Au4Ag3Sn2 [No. 12], (100) facet, t_film = 8.7 Å
functional: DFT-HSE06
calculated band gap: 0.00 eV

Ba4Rh2AuZn [P-6m2], (11-20) surface, 11.3 Å film
functional: DFT-HSE06
density of states within about 0.2 eV of the Fermi level: 0.507 states/eV per atom

Sc5Ga2Si [No. 69]
functional: DFT-r2SCAN
density of states within about 0.4 eV of the Fermi level: 0.996 states/eV per atom

MnAu2Ag6 [C2/m], (001) surface, 18.1 Å film
functional: SevenNet-l3i5 (machine-learned potential)
surface energy: 0.78 J/m²